optB86b-vdW run on HfTi3O8 (C2/m), +0.75% uniaxial strain along [001] finished: harmonic mean of the directional hole effective masses = 3.073 m0
SCAN run on BaPbTi2O6 (Amm2) (remark: doubtful) finished: harmonic mean of the directional hole effective masses = 1.352 m0
DFT-PBE run on tetragonal GeTiO4 (No. 113), on the lattice of HfTiO4 finished: harmonic mean of the directional hole effective masses = 2.032 m0
DFT-PBE run on rhombohedral NaPSeTe (No. 160) (remark: doubtful) finished: harmonic mean of the directional hole effective masses = 0.730 m0
DFT-PBEsol run on rhombohedral CaZnSeTe (No. 160) finished: harmonic mean of the directional hole effective masses = 0.378 m0
RPBE run on ilmenite cadmium metastannate (No. 148), on the lattice of CaSnO3 (remark: doubtful) finished: harmonic mean of the directional hole effective masses = 2.645 m0
PW91 run on cubic lead metastannate (No. 221), on the lattice of PbTiO3 finished: harmonic mean of the directional hole effective masses = 0.626 m0
DFT-PBEsol run on tetragonal KBiHf2O6 (No. 123) (remark: doubtful) finished: harmonic mean of the directional hole effective masses = 1.683 m0
GFN1-xTB (tight binding) run on trigonal Ag2ClI (No. 156) finished: harmonic mean of the directional hole effective masses = 0.925 m0, Voigt–Reuss–Hill shear modulus = 6.99 GPa, E_VRH = 19.77 GPa, elastic stiffness constant C11 = 50.11 GPa, elastic stiffness constant C12 = 34.17 GPa
DFT-PBEsol run on orthorhombic W2MoO9 (No. 65), -1.5% biaxial strain in the (010) plane (remark: doubtful: the gap is so narrow that the bands may be inverted) finished: harmonic mean of the directional hole effective masses = 1.813 m0
DFT-PBE run on monoclinic Na2O6BrCl (No. 8) (remark: doubtful) finished: harmonic mean of the directional hole effective masses = 2.671 m0
DFT (LDA) run on rhombohedral GaAl6N7 (No. 160), +1.5% biaxial strain in the (0001) plane finished: harmonic mean of the directional hole effective masses = 0.822 m0